First-principles data

Within HSE06 + SOC, holes in Ba3ThSe7 in Imm2 is found to have a thermopower at 900 K for a doping level of 1e+18 cm⁻³ of 737 μV/K, a thermopower at 900 K for a doping level of 1e+19 cm⁻³ of 539 μV/K, a thermopower at 900 K for a doping level of 1e+20 cm⁻³ of 342 μV/K and a thermopower at 900 K for a doping level of 1e+21 cm⁻³ of 154 μV/K.

Within HSE06 + SOC, electrons as charge carriers in K2PbBe2F8 in No. 166 is found to have a thermopower at 900 K for a doping level of 1e+18 cm⁻³ of -785 μV/K, a thermopower at 900 K for a doping level of 1e+19 cm⁻³ of -587 μV/K, a thermopower at 900 K for a doping level of 1e+20 cm⁻³ of -388 μV/K and a thermopower at 900 K for a doping level of 1e+21 cm⁻³ of -184 μV/K.

Holes in the valence band of 1T-titanium disulfide in No. 164 was studied in r2SCAN + SOC (remark: The undoped crystal's own electrons and holes change the coefficient by 10 μV/K or more up to 10¹⁹ per cm³ at 300 K, up to 10²⁰ at 600 K and up to 10²⁰ at 900 K, and the second set's often at heavier doping and lower temperature too. Those values hang on the gap, and on giving electrons and holes the same relaxation time. r2SCAN usually makes a gap too narrow. HSE06 gives these bands a gap of 0.57 eV), where its thermopower at 900 K for a doping level of 1e+18 cm⁻³ equals 56 μV/K, its thermopower at 900 K for a doping level of 1e+19 cm⁻³ equals 65 μV/K, its thermopower at 900 K for a doping level of 1e+20 cm⁻³ equals 128 μV/K and its thermopower at 900 K for a doping level of 1e+21 cm⁻³ equals 110 μV/K.

Within HSE06 + SOC, electrons in Mg3(BO3)F3 in P63/m is found to have a thermopower at 900 K for a doping level of 1e+18 cm⁻³ of -550 μV/K, a thermopower at 900 K for a doping level of 1e+19 cm⁻³ of -353 μV/K and a thermopower at 900 K for a doping level of 1e+20 cm⁻³ of -168 μV/K.

Within HSE06 + SOC, electrons as charge carriers in BaSrMgSi2O7 in No. 4 is found to have a thermopower at 900 K for a doping level of 1e+18 cm⁻³ of -536 μV/K, a thermopower at 900 K for a doping level of 1e+19 cm⁻³ of -340 μV/K and a thermopower at 900 K for a doping level of 1e+20 cm⁻³ of -158 μV/K.

Holes in the valence band of CdGa4P4S in No. 160 was studied in HSE06 + SOC, where its thermopower at 900 K for a doping level of 1e+18 cm⁻³ equals 642 μV/K, its thermopower at 900 K for a doping level of 1e+19 cm⁻³ equals 444 μV/K, its thermopower at 900 K for a doping level of 1e+20 cm⁻³ equals 253 μV/K and its thermopower at 900 K for a doping level of 1e+21 cm⁻³ equals 109 μV/K.

Within r2SCAN + SOC, electrons as charge carriers in HfTi2Ni3PdAs4 in No. 6 (remark: The undoped crystal's own electrons and holes change the coefficient by 10 μV/K or more up to 10²¹ per cm³ at 300 K, up to 10²¹ at 600 K and up to 10²¹ at 900 K, and the second set's often at heavier doping and lower temperature too. Those values hang on the overlap, and on giving electrons and holes the same relaxation time. r2SCAN can close a real gap. HSE06 gives these bands no gap) is found to have a thermopower at 900 K for a doping level of 1e+18 cm⁻³ of -2 μV/K, a thermopower at 900 K for a doping level of 1e+19 cm⁻³ of -3 μV/K, a thermopower at 900 K for a doping level of 1e+20 cm⁻³ of -6 μV/K and a thermopower at 900 K for a doping level of 1e+21 cm⁻³ of -38 μV/K.

Within HSE06 + SOC, holes in the valence band of calcite-type sodium nitrate (remark: The holes are so heavy that they may hop rather than move in bands, which the calculation assumes) is found to have a thermopower at 900 K for a doping level of 1e+18 cm⁻³ of 918 μV/K, a thermopower at 900 K for a doping level of 1e+19 cm⁻³ of 720 μV/K, a thermopower at 900 K for a doping level of 1e+20 cm⁻³ of 521 μV/K and a thermopower at 900 K for a doping level of 1e+21 cm⁻³ of 321 μV/K.

Within HSE06 + SOC, holes in the valence band of Rb2Se3 in No. 36 is found to have a thermopower at 900 K for a doping level of 1e+18 cm⁻³ of 757 μV/K, a thermopower at 900 K for a doping level of 1e+19 cm⁻³ of 566 μV/K, a thermopower at 900 K for a doping level of 1e+20 cm⁻³ of 368 μV/K and a thermopower at 900 K for a doping level of 1e+21 cm⁻³ of 171 μV/K.

Within r2SCAN + SOC, electrons in stannite Cu2HgSiTe4 in I-42m (remark: The undoped crystal's own electrons and holes change the coefficient by 10 μV/K or more up to 10¹⁸ per cm³ at 300 K, up to 10¹⁹ at 600 K and up to 10¹⁹ at 900 K, and the second set's often at heavier doping and lower temperature too. Those values hang on the gap, and on giving electrons and holes the same relaxation time. r2SCAN usually makes a gap too narrow. HSE06 gives these bands a gap of 0.65 eV) is found to have a thermopower at 900 K for a doping level of 1e+18 cm⁻³ of -96 μV/K, a thermopower at 900 K for a doping level of 1e+19 cm⁻³ of -139 μV/K and a thermopower at 900 K for a doping level of 1e+20 cm⁻³ of -133 μV/K.

Within HSE06 + SOC, electrons in Ba3MgPtO6 in R-3c (remark: The electrons are so heavy that they may hop rather than move in bands, which the calculation assumes) is found to have a thermopower at 900 K for a doping level of 1e+18 cm⁻³ of -860 μV/K, a thermopower at 900 K for a doping level of 1e+19 cm⁻³ of -662 μV/K, a thermopower at 900 K for a doping level of 1e+20 cm⁻³ of -463 μV/K and a thermopower at 900 K for a doping level of 1e+21 cm⁻³ of -264 μV/K.

Electrons in monoclinic Ga2S3 in Cc was studied in HSE06 + SOC, where its thermopower at 900 K for a doping level of 1e+18 cm⁻³ equals -506 μV/K, its thermopower at 900 K for a doping level of 1e+19 cm⁻³ equals -315 μV/K, its thermopower at 900 K for a doping level of 1e+20 cm⁻³ equals -171 μV/K and its thermopower at 900 K for a doping level of 1e+21 cm⁻³ equals -93 μV/K.

Holes in the valence band of La2MgSnO6 in No. 148 was studied in HSE06 + SOC, where its thermopower at 900 K for a doping level of 1e+18 cm⁻³ equals 860 μV/K, its thermopower at 900 K for a doping level of 1e+19 cm⁻³ equals 661 μV/K, its thermopower at 900 K for a doping level of 1e+20 cm⁻³ equals 463 μV/K and its thermopower at 900 K for a doping level of 1e+21 cm⁻³ equals 265 μV/K.

Electrons as charge carriers in Sr2ZnGe2OS6 in No. 113 was studied in HSE06 + SOC, where its thermopower at 900 K for a doping level of 1e+18 cm⁻³ equals -524 μV/K, its thermopower at 900 K for a doping level of 1e+19 cm⁻³ equals -331 μV/K, its thermopower at 900 K for a doping level of 1e+20 cm⁻³ equals -173 μV/K and its thermopower at 900 K for a doping level of 1e+21 cm⁻³ equals -70 μV/K.

Electrons as charge carriers in SrCaAs2 in No. 189 was studied in HSE06 + SOC, where its thermopower at 900 K for a doping level of 1e+18 cm⁻³ equals -303 μV/K, its thermopower at 900 K for a doping level of 1e+19 cm⁻³ equals -433 μV/K, its thermopower at 900 K for a doping level of 1e+20 cm⁻³ equals -281 μV/K and its thermopower at 900 K for a doping level of 1e+21 cm⁻³ equals -89 μV/K.

Within HSE06 + SOC, electrons as charge carriers in Na3InCl6 in No. 163 is found to have a thermopower at 900 K for a doping level of 1e+18 cm⁻³ of -600 μV/K, a thermopower at 900 K for a doping level of 1e+19 cm⁻³ of -403 μV/K, a thermopower at 900 K for a doping level of 1e+20 cm⁻³ of -212 μV/K and a thermopower at 900 K for a doping level of 1e+21 cm⁻³ of -53 μV/K.

Holes in the valence band of LaCoC2 in No. 9 was studied in r2SCAN + SOC (remark: The undoped crystal's own electrons and holes change the coefficient by 10 μV/K or more up to 10²⁰ per cm³ at 300 K, up to 10²¹ at 600 K and up to 10²¹ at 900 K, and the second set's often at heavier doping and lower temperature too. Those values, of which some even have their sign reversed, hang on the gap, and on giving electrons and holes the same relaxation time. r2SCAN usually makes a gap too narrow. HSE06 gives these bands a gap of 0.31 eV), where its thermopower at 900 K for a doping level of 1e+18 cm⁻³ equals -33 μV/K, its thermopower at 900 K for a doping level of 1e+19 cm⁻³ equals -32 μV/K, its thermopower at 900 K for a doping level of 1e+20 cm⁻³ equals -20 μV/K and its thermopower at 900 K for a doping level of 1e+21 cm⁻³ equals 64 μV/K.

Within HSE06 + SOC, holes in Sr2Si5N8 in Pmn21 is found to have a thermopower at 900 K for a doping level of 1e+18 cm⁻³ of 757 μV/K, a thermopower at 900 K for a doping level of 1e+19 cm⁻³ of 559 μV/K, a thermopower at 900 K for a doping level of 1e+20 cm⁻³ of 361 μV/K and a thermopower at 900 K for a doping level of 1e+21 cm⁻³ of 172 μV/K.

Holes in the valence band of Ge5Te4S in No. 44 was studied in r2SCAN + SOC (remark: The undoped crystal's own electrons and holes change the coefficient by 10 μV/K or more up to 10¹⁹ per cm³ at 600 K and up to 10¹⁹ at 900 K, and the second set's often at heavier doping and lower temperature too. Those values hang on the gap, and on giving electrons and holes the same relaxation time. r2SCAN usually makes a gap too narrow. HSE06 gives these bands a gap of 0.47 eV), where its thermopower at 900 K for a doping level of 1e+18 cm⁻³ equals 113 μV/K, its thermopower at 900 K for a doping level of 1e+19 cm⁻³ equals 187 μV/K, its thermopower at 900 K for a doping level of 1e+20 cm⁻³ equals 222 μV/K and its thermopower at 900 K for a doping level of 1e+21 cm⁻³ equals 104 μV/K.

Electrons as charge carriers in chalcopyrite copper indium sulfide was studied in HSE06 + SOC, where its thermopower at 900 K for a doping level of 1e+18 cm⁻³ equals -401 μV/K, its thermopower at 900 K for a doping level of 1e+19 cm⁻³ equals -214 μV/K and its thermopower at 900 K for a doping level of 1e+20 cm⁻³ equals -79 μV/K.

Within r2SCAN + SOC, holes in the valence band of C3H10CaCl2N2O4 in No. 2 (remark: The holes are so heavy that they may hop rather than move in bands, which the calculation assumes) is found to have a thermopower at 900 K for a doping level of 1e+18 cm⁻³ of 820 μV/K, a thermopower at 900 K for a doping level of 1e+19 cm⁻³ of 622 μV/K, a thermopower at 900 K for a doping level of 1e+20 cm⁻³ of 423 μV/K and a thermopower at 900 K for a doping level of 1e+21 cm⁻³ of 225 μV/K.

Holes in SrSe2O5 in P-1 was studied in r2SCAN + SOC (remark: The holes are so heavy that they may hop rather than move in bands, which the calculation assumes), where its thermopower at 900 K for a doping level of 1e+18 cm⁻³ equals 778 μV/K, its thermopower at 900 K for a doping level of 1e+19 cm⁻³ equals 579 μV/K, its thermopower at 900 K for a doping level of 1e+20 cm⁻³ equals 381 μV/K and its thermopower at 900 K for a doping level of 1e+21 cm⁻³ equals 183 μV/K.

Within r2SCAN + SOC, holes in the valence band of BaCaZnSb2 in No. 36 (remark: The undoped crystal's own electrons and holes change the coefficient by 10 μV/K or more up to 10¹⁸ per cm³ at 300 K, up to 10¹⁹ at 600 K and up to 10¹⁹ at 900 K, and the second set's often at heavier doping and lower temperature too. Those values, of which some even have their sign reversed, hang on the gap, and on giving electrons and holes the same relaxation time. r2SCAN usually makes a gap too narrow. HSE06 gives these bands a gap of 0.36 eV) is found to have a thermopower at 900 K for a doping level of 1e+18 cm⁻³ of -23 μV/K, a thermopower at 900 K for a doping level of 1e+19 cm⁻³ of 84 μV/K, a thermopower at 900 K for a doping level of 1e+20 cm⁻³ of 180 μV/K and a thermopower at 900 K for a doping level of 1e+21 cm⁻³ of 60 μV/K.

Within r2SCAN + SOC, holes in the valence band of Ca2GaNbO6 in No. 12 is found to have a thermopower at 900 K for a doping level of 1e+18 cm⁻³ of 818 μV/K, a thermopower at 900 K for a doping level of 1e+19 cm⁻³ of 620 μV/K, a thermopower at 900 K for a doping level of 1e+20 cm⁻³ of 424 μV/K and a thermopower at 900 K for a doping level of 1e+21 cm⁻³ of 239 μV/K.

Holes in the valence band of CdAl4O7 in No. 15 was studied in r2SCAN + SOC, where its thermopower at 900 K for a doping level of 1e+18 cm⁻³ equals 737 μV/K, its thermopower at 900 K for a doping level of 1e+19 cm⁻³ equals 538 μV/K, its thermopower at 900 K for a doping level of 1e+20 cm⁻³ equals 339 μV/K and its thermopower at 900 K for a doping level of 1e+21 cm⁻³ equals 130 μV/K.

Electrons as charge carriers in MgPt(BO3)2 in No. 148 was studied in HSE06 + SOC, where its thermopower at 900 K for a doping level of 1e+18 cm⁻³ equals -861 μV/K, its thermopower at 900 K for a doping level of 1e+19 cm⁻³ equals -663 μV/K, its thermopower at 900 K for a doping level of 1e+20 cm⁻³ equals -464 μV/K and its thermopower at 900 K for a doping level of 1e+21 cm⁻³ equals -265 μV/K.

Within HSE06 + SOC, holes in the valence band of ScSnSe3 in No. 36 is found to have a thermopower at 900 K for a doping level of 1e+18 cm⁻³ of 4 μV/K, a thermopower at 900 K for a doping level of 1e+19 cm⁻³ of 4 μV/K, a thermopower at 900 K for a doping level of 1e+20 cm⁻³ of 3 μV/K and a thermopower at 900 K for a doping level of 1e+21 cm⁻³ of -3 μV/K.

Holes in the valence band of PtGeSe3 in No. 12 was studied in r2SCAN + SOC (remark: The undoped crystal's own electrons and holes change the coefficient by 10 μV/K or more up to 10¹⁸ per cm³ at 900 K, and the second set's often at heavier doping and lower temperature too. Those values hang on the gap, and on giving electrons and holes the same relaxation time. r2SCAN usually makes a gap too narrow. HSE06 gives these bands a gap of 1.34 eV), where its thermopower at 900 K for a doping level of 1e+18 cm⁻³ equals 287 μV/K, its thermopower at 900 K for a doping level of 1e+19 cm⁻³ equals 423 μV/K, its thermopower at 900 K for a doping level of 1e+20 cm⁻³ equals 236 μV/K and its thermopower at 900 K for a doping level of 1e+21 cm⁻³ equals 78 μV/K.

Within r2SCAN + SOC, holes in the valence band of CaP7 in No. 14 (remark: The undoped crystal's own electrons and holes change the coefficient by 10 μV/K or more up to 10¹⁸ per cm³ at 900 K, and the second set's often at heavier doping and lower temperature too. Those values hang on the gap, and on giving electrons and holes the same relaxation time. r2SCAN usually makes a gap too narrow. HSE06 gives these bands a gap of 1.62 eV) is found to have a thermopower at 900 K for a doping level of 1e+18 cm⁻³ of 656 μV/K, a thermopower at 900 K for a doping level of 1e+19 cm⁻³ of 509 μV/K, a thermopower at 900 K for a doping level of 1e+20 cm⁻³ of 313 μV/K and a thermopower at 900 K for a doping level of 1e+21 cm⁻³ of 124 μV/K.

Holes in KDyS2 in R-3m was studied in r2SCAN + SOC, where its thermopower at 900 K for a doping level of 1e+18 cm⁻³ equals 711 μV/K, its thermopower at 900 K for a doping level of 1e+19 cm⁻³ equals 513 μV/K, its thermopower at 900 K for a doping level of 1e+20 cm⁻³ equals 320 μV/K and its thermopower at 900 K for a doping level of 1e+21 cm⁻³ equals 158 μV/K.

Holes in the valence band of strontium titanate in No. 74 was studied in r2SCAN + SOC, where its thermopower at 900 K for a doping level of 1e+18 cm⁻³ equals 852 μV/K, its thermopower at 900 K for a doping level of 1e+19 cm⁻³ equals 653 μV/K, its thermopower at 900 K for a doping level of 1e+20 cm⁻³ equals 455 μV/K and its thermopower at 900 K for a doping level of 1e+21 cm⁻³ equals 257 μV/K.

Electrons as charge carriers in SrAgTeF in No. 129 was studied in HSE06 + SOC, where its thermopower at 900 K for a doping level of 1e+18 cm⁻³ equals -464 μV/K, its thermopower at 900 K for a doping level of 1e+19 cm⁻³ equals -270 μV/K and its thermopower at 900 K for a doping level of 1e+20 cm⁻³ equals -108 μV/K.